{"compound": "Al3Ni2", "space_group": "P-3m1, #164", "system": "Br at a vacancy trap on the Al sublattice, the lowest of the inequivalent Al sites, Br next to 5 Ni and 3 Al", "method": "r2SCAN meta-GGA", "partial charge on bromine from Bader analysis [e]": -0.62, "bromine atomic volume V from Bader partitioning [Å3]": 21.2}